r²SCAN with semicore states run on reduced-density amorphous InGaZnO₄ (ρ = 5.24 g cm⁻³), Ga atom (bonded to 4 O at 1.82 to 1.87 Å) (the lower in coupling of 2 such), defect-free, quenched sample 6 (remark: such values missed their lab check; a learned potential made the glass) finished: quadrupole interaction constant C_Q of the ⁷¹Ga nucleus = 14.1 MHz